Q: What does LAK on r2SCAN geometries give for an O atom (bonded to 1 Ga and 2 Zn; 2.54 Å from the defect) at interstitial H (charge +1; as a hydroxyl; nearest metals Ga at 2.3 Å, In at 2.6 Å, Ga at 2.6 Å, Zn at 2.7 Å and Ga at 2.9 Å) in amorphous-phase InGaZnO4 (remark: such values missed their lab check; a learned potential made the glass)?
A: The quadrupole coupling C_Q of ¹⁷O is 4.94 MHz.

Task: estimate the r2SCAN with semicore states result for an O atom (bonded to 3 In at 2.05 to 2.12 Å) in amorphous 5:1:3 indium-gallium-zinc oxide (pristine, quenched model 3) (remark: such values missed their lab check; a learned potential made the glass).
Answer: quadrupole coupling C_Q of ¹⁷O 4.57 MHz

Task: estimate the LAK on r2SCAN geometries result for an O atom (bonded to 1 In, 1 Ga and 1 Zn at 1.83 to 2.09 Å) in amorphous In-Ga-Zn oxide (In:Ga:Zn = 2:1:1) (defect-free, quenched sample 1) (remark: such values missed their lab check; a learned potential made the glass).
Answer: quadrupole coupling C_Q of ¹⁷O 4.75 MHz

Task: estimate the DFT-r2SCAN result for an O atom (bonded to 2 In and 2 Zn at 1.94 to 2.26 Å) (the higher in coupling of 2 such) in amorphous In-Ga-Zn oxide (In:Ga:Zn = 2:1:2) (defect-free, quenched sample 1) (remark: such values missed their lab check; a learned potential made the glass).
Answer: quadrupole coupling C_Q of ¹⁷O 2.03 MHz and field-gradient asymmetry η 0.89